Computed values

monoclinic ZrVC₂ (C2/m) / r²SCAN+rVV10 / electronic density of states near the Fermi level (within about 0.2 eV) 0.434 states/eV per atom
tetragonal IrCoAl₂ (P4/mmm) / r2SCAN / electronic density of states near the Fermi level (within about 0.2 eV) 0.213 states/eV per atom / average Fermi velocity 6.287 10⁵ m/s / spin polarization near the Fermi level 42.39 % / highest spin magnetic moment among all atomic sites 0.615 Bohr magnetons